Simulation summary

At the optB88-vdW//rev-vdW-DF2 level, the reaction NH3* → NH2* + H* on Mo(321) precovered with 9.0 C per nm² (1.11 nm² cell) (remark: the same calculation in rev-vdW-DF2 missed its lab check on clean surfaces' barriers; the surface itself rearranges; the layer rearranges into a higher form than its reference, and a lower one may exist; the search may have missed a lower arrangement of the layer; may include a further rebuilding of the surface) shows an activation barrier for the back reaction starting from separately adsorbed products of 1.53 eV.